Task: estimate the PBEsol on HSE06 geometries result for the vanadium interstitial in c-Si (charge 0, spin 5/2, about Td symmetry, nucleus: Si with 4 Si at 2.35 to 2.36 Å, 4.51 Å from the atom with the most spin, mean of 12 alike) (remark: the ground state is unsure; the isotropic part lacks core polarization).
Answer: isotropic ²⁹Si hyperfine coupling a -4.69 MHz and axial ²⁹Si hyperfine coupling b (A∥ = a + 2b) -0.06 MHz